Calculated properties

When the trigonal MnNiSe2(10-10) surface (P-3m1) (d_slab = 6.3 Å) is calculated with PBEsol, the specific surface energy is 0.56 J/m^2. We ran r²SCAN+SOC on the (11-20) surface of YCuSi (P-6m2) (4.1 Å film) (remark: doubtful: it includes the strain energy of another functional's geometry) and found that its specific surface energy is 1.63 J/m^2.